Simulation summary

HSE gives Nb2WSi6 (C222) an enthalpy of formation of -0.52 eV per atom.
GGA-PBEsol predicts that the (10-11) surface of Ba4Au3 (R-3m) (9.4 Å film) has an electron work function of 2.44 eV.
MS2 predicts that neutral As(i) in TiNbCAs (P63mc) (32-atom supercell, referenced to the pure elements) (remark: doubtful: it includes the strain energy of another functional's geometry) has a formation energy of 5.28 eV.
r²SCAN gives Sr2CoZnO2Se2 (Cm) a highest spin magnetic moment among all atomic sites of 2.277 Bohr magnetons.
r²SCAN gives the (100) facet of Pd4Au4Ag (I4/mmm) (16.9-Å-thick slab) a near-Fermi-level density of states (DOS, window half-width ≈ 0.2 eV) of 0.625 states/eV per atom.
r²SCAN predicts that neutral Al(i) in Al4NPAs2 (Pmm2) (32-atom supercell, referenced to the pure elements) has a formation energy of 1.88 eV.
Hartree-Fock gives Pt(B) in c-boron monophosphide (1 of 27 replaced) (remark: doubtful) a total magnetization of the cell of 0.500 Bohr magnetons and a highest spin magnetic moment among all atomic sites of 0.206 Bohr magnetons.
HSE12 predicts that the (100) facet of YIrPtSi2 (P4/nmm) (10.2-Å-thick slab) (remark: doubtful: it includes the strain energy of another functional's geometry) has a surface energy σ of 1.94 J/m2.